Simulation summary

Within DFT (r2SCAN), cubic YMgPtZn in F$\bar{4}$3m is found to have a bare Drude plasma energy of 5.95 eV, an energy of the lowest plasmon mode of 12.93 eV, a localized surface plasmon resonance quality factor −ε$_1$/ε$_2$ at 633 nm of 1.4, a total solar absorptance of an opaque surface of 33 %, a luminous transmittance T$_{lum}$ for a 10 nm thin film of 58 % and a mean interband ε″ (800–2500 nm) of 31.

Within DFT (r2SCAN), Y3PtN in Cmcm is found to have a second-order elastic constant C$_{44}$ of 7.5 GPa, a second-order elastic constant C$_{55}$ of 60.3 GPa and a second-order elastic constant C$_{66}$ of 46.8 GPa.

orthorhombic strontium scandate in Cmcm was studied in r2SCAN + SOC, where its hole-band spin splitting equals 0.00 meV, its valence-band spin-splitting constant equals 0.00 eV Å, its CB spin splitting equals 0.00 meV and its k-linear conduction-band spin-splitting coefficient equals 0.00 eV Å.

Within r2SCAN shifted to the HSE06 gap, orthorhombic Pu$_2$P$_3$N$_7$ in P2$_1$2$_1$2 is found to have a real part of the refractive index for E ∥ a at 589 nm of 2.34, a n$_b$(589 nm) of 2.47 and a refractive index for 589 nm light polarised parallel to the c-axis of 2.39.

Within DFT (r2SCAN), monoclinic Cm$_4$TiO$_4$Se$_4$ in C2/m is found to have a calculated band gap in the presence of spin-orbit coupling of 0.52 eV.

tetragonal NbMnRu$_2$ in P4/mmm was studied in DFT (r2SCAN), where its formation energy equals -0.3 eV atom⁻¹.

orthorhombic Rb$_2$LiPO$_4$ in Cmc2$_1$ was studied in DFT (r2SCAN), where its effective mass of electrons along the crystallographic b axis equals 0.42 m₀, its m$_e$*[100] equals 0.50 m₀ and its electron effective mass along the c axis equals 0.51 m₀.

Within DFT (r2SCAN), Zn4FeSe5 in R3m is found to have a conduction-band effective mass of 14.00 m₀.

orthorhombic Cu$_2$OF$_2$ in Ibam was studied in r2SCAN+U, where its antiferromagnetic-to-paramagnetic transition temperature equals 73 K, its mean-field critical temperature equals 148 K, its paramagnetic Curie–Weiss temperature equals -72 K, its total magnon bandwidth W$_{mag}$ equals 96 meV, its maximum magnon velocity v$_{max}$ equals 22 km s⁻¹ and its lowest magnon propagation speed equals 5.5 km s⁻¹.

Nb2PtAu in I4/mmm was studied in DFT (r2SCAN), where its interband contribution to ε$_2$ at 0.5 eV equals 59, its interband contribution to ε$_2$ at 0.75 eV equals 42, its interband contribution to ε$_2$ at 1 eV equals 40, its interband contribution to ε$_2$ at 1.25 eV equals 38, its interband contribution to ε$_2$ at 1.5 eV equals 33 and its interband contribution to ε$_2$ at 2 eV equals 21.

Within DFT (r2SCAN), AgSc(SeO3)2 in Pnma is found to have an average Bader volume of Ag of 20.4 Å^3, an average Bader volume of Sc of 8.4 Å^3, an average Bader volume of Se of 15.2 Å^3 and an average Bader volume of O of 14.1 Å^3.

Na2ErSbS4 in P2/m was studied in r2SCAN shifted to the HSE06 gap, where its refractive index extrapolated to infinite wavelength equals 2.64, its high-frequency dielectric constant equals 6.97, its index of refraction n for 589 nm light equals 2.93, its birefringence Δn at long wavelengths equals 0.265, its birefringence (λ = 589 nm) equals 0.413 and its threshold energy for direct absorption of 1 per micrometer equals 2.37 eV.